[DFT-PBEsol] SnAgNi₂, (100)-cut slab, ~9 Å slab cut parallel to the {0001} planes of the hexagonal parent structure: workfunction = 4.73 eV
[TM] AgTeI (C2/m), (110)-oriented surface, thickness t = 11.7 Å (remark: doubtful): workfunction = 5.45 eV
[DFT-HSE06] FeMnYGe₂ (I4̄m2), (100)-oriented surface, thickness t = 5.8 Å: workfunction = 3.83 eV
[DFT-r2SCAN] Cu₂Nb₃ (I4/mmm), (110)-oriented surface, thickness t = 9.2 Å: workfunction = 4.62 eV
[BLYP] CaSr₈ (I4/mmm), (001)-oriented surface, thickness t = 11.8 Å: workfunction = 0.64 eV
[WC] WNb₃C₄ (R3̄m), (112̄0)-oriented surface, thickness t = 7.8 Å: workfunction = 3.84 eV
[DFT-r2SCAN] Mo₅Sc (C2/m), (100)-oriented surface, thickness t = 14.3 Å: workfunction = 3.95 eV
[TM] Y₄Ge₂N (I4/mmm), (001)-oriented surface, thickness t = 7.5 Å: workfunction = 2.75 eV